{"formula": "gas-phase DEA reaction SiCl3(O2CH) + e⁻ → SiCl2(O2CH)⁻ + Cl", "xc": "CCSD(T)//ωB97X-D3(BJ)", "remark": "not checked against measurements", "reaction threshold energy from thermochemistry at 0 K [eV]": 1.75}
{"formula": "the gas-phase dissociative electron attachment e⁻ + SnF4(SMe2) → SnF3(SMe2)⁻ (as loosely held pieces) + F", "xc": "ωB97M-V//ωB97X-D3(BJ)", "remark": "not checked against measurements", "reaction threshold energy from thermochemistry at 0 K [eV]": 0.94}